At the DFT-HSE06 level, Na substituting for Ca in CaGeO3 perovskite (space group Pnma) (1 in 8) shows a computed widest band gap in the vicinity of the Fermi level of 3.751 eV and a computed gap between the highest occupied and lowest unoccupied levels of 0.000 eV. At the r²SCAN+D3(BJ)-ATM level, a (100)-oriented tetragonal ScTaGa surface (space group P4/nmm) (9.7 Å film) shows a mean density of states in a window of roughly ±0.2 eV centred on E_F of 0.823 states/eV per atom.